DFT results

Crystal, Symmetry, System, Method, Remark, Result
zinc gallate (ZnGa2O4), Imma, "neutral Ga vacancy (V_Ga) (4-fold site), 28 atoms per supercell", DD-RSH-CAM, "doubtful: the run may have ended in a false, metastable or unconverged electronic or spin state", calculated largest gap near E_F 1.989 eV; calculated highest occupied to lowest unoccupied eigenvalue gap 0.000 eV; maximum atom-resolved spin moment 0.775 μ_B
MgPt8, I4/mmm, -, r2SCAN meta-GGA, -, density of states within about 0.4 eV of the Fermi energy 0.932 states/eV per atom